Computed values

Within PET-OMat-S (machine-learned potential), KRbZrClI3Br2 in P1, #1 is found to have an elastic Debye temperature of 76.47 K. Within DFT (PBEsol), HgCd2STe2 in C2, #5 is found to have an elastic Debye temperature of 175.1 K. VGaO2 in R-3m was studied in DFT (PBEsol), where its elastic Debye temperature equals 455.4 K. Within DFT (PBEsol), Ba2NiCu in R3m, #160 is found to have an elastic Debye temperature of 125.0 K. Within optPBE-vdW, Ca2HFCl2 in P-4m2, #115 is found to have an elastic Debye temperature of 398.5 K. Within DFT (PBEsol), Nb4Cu in Fmmm, #69 is found to have an elastic Debye temperature of 330.6 K. BaIrGe2 in R-3m, #166 was studied in DFT (PBEsol), where its elastic Debye temperature equals 233.3 K. InGaV2O8 in C2/m was studied in DFT (PBEsol), where its elastic Debye temperature equals 470.8 K. Within DFT (PBEsol), TaNbMo2P4 in Pmm2, #25 is found to have an elastic Debye temperature of 548.6 K. SrLiAs in P63/mmc, #194 was studied in PBEsol+D3(BJ), where its elastic Debye temperature equals 360.6 K. Ag2CdGeSeSTe2 in Cm, #8 was studied in DFT (PBEsol), where its elastic Debye temperature equals 175.4 K. Within DFT (PBEsol), LaHgHfSb3 in P21/m, #11 is found to have an elastic Debye temperature of 192.0 K. MgNb2S6 in C2/m, #12 was studied in r2SCAN meta-GGA, where its elastic Debye temperature equals 229.9 K. GaAl2N2P in Cm was studied in DFT (PBEsol), where its elastic Debye temperature equals 640.1 K. Within HSE06 hybrid DFT, LaPd2Ga in R-3m, #166 is found to have an elastic Debye temperature of 231.1 K. AgHg2InSe4 in Cm was studied in DFT (PBEsol), where its elastic Debye temperature equals 154.7 K.